DFT results

HSE06 with spin-orbit coupling run on orthorhombic Na2 Pd1 Se1 Te1 (space group Imm2) finished: HSE06 band-gap energy (SOC included) = 0.42 eV, VBM spin splitting (HSE06) = 154 meV, HSE06 spin splitting at the conduction band minimum = 63 meV, valley splitting Δv of the valence band edge at the HSE06 level = 0.000 meV, HSE06+SOC band gap indirectness (E_dir − Eg) = 1.11 eV
HSE06 with spin-orbit coupling run on monoclinic Au1 Bi1 Pb3 S4 Se1 (space group Cm) finished: HSE06 band-gap energy (SOC included) = 0.74 eV, VBM spin splitting (HSE06) = 35 meV, linear spin-splitting coefficient at the valence band maximum (HSE06) = 0.57 eV Å, proportion of Rashba-type spin texture at the VB edge calculated with HSE06 = 92 %, HSE06 VB-edge uniaxial spin fraction = 70 %, HSE06 overall share of valence-band-edge spins along a single axis = 69 %
HSE06 with spin-orbit coupling run on cubic O3 Pb2 Tl2 (space group I213) finished: HSE06 band-gap energy (SOC included) = 2.63 eV, VBM spin splitting (HSE06) = 0.000 meV, linear spin-splitting coefficient at the valence band maximum (HSE06) = 0.13 eV Å, proportion of Rashba-type spin texture at the VB edge calculated with HSE06 = 0.00 %, HSE06 VB-edge uniaxial spin fraction = 33 %, HSE06 overall share of valence-band-edge spins along a single axis = 33 %
HSE06 with spin-orbit coupling run on monoclinic Bi1 C2 O6 Rb1 (space group P21) finished: HSE06 band-gap energy (SOC included) = 4.49 eV, VBM spin splitting (HSE06) = 0.000 meV, linear spin-splitting coefficient at the valence band maximum (HSE06) = 0.02 eV Å, proportion of Rashba-type spin texture at the VB edge calculated with HSE06 = 0.00 %, HSE06 spin splitting at the conduction band minimum = 455 meV, valley splitting Δv of the valence band edge at the HSE06 level = 0.000 meV
HSE06 with spin-orbit coupling run on cubic Ga1 Li1 Pt1 Ti1 (space group F-43m) finished: HSE06 band-gap energy (SOC included) = 1.75 eV, VBM spin splitting (HSE06) = 41 meV, linear spin-splitting coefficient at the valence band maximum (HSE06) = 0.17 eV Å, proportion of Rashba-type spin texture at the VB edge calculated with HSE06 = 0.00 %, HSE06 spin splitting at the conduction band minimum = 122 meV, valley splitting Δv of the valence band edge at the HSE06 level = 0.000 meV
HSE06 with spin-orbit coupling run on monoclinic Ga16 O24 S1 Se3 W2 (space group Pm) finished: HSE06 band-gap energy (SOC included) = 1.75 eV, VBM spin splitting (HSE06) = 517 meV, HSE06 spin splitting at the conduction band minimum = 197 meV, valley splitting Δv of the valence band edge at the HSE06 level = 517 meV, HSE06+SOC band gap indirectness (E_dir − Eg) = 0.02 eV
HSE06 with spin-orbit coupling run on orthorhombic Ag1 Bi1 O2 (space group Aem2) finished: HSE06 band-gap energy (SOC included) = 1.59 eV, VBM spin splitting (HSE06) = 18 meV, linear spin-splitting coefficient at the valence band maximum (HSE06) = 0.29 eV Å, proportion of Rashba-type spin texture at the VB edge calculated with HSE06 = 64 %, HSE06 VB-edge uniaxial spin fraction = 98 %, HSE06 overall share of valence-band-edge spins along a single axis = 98 %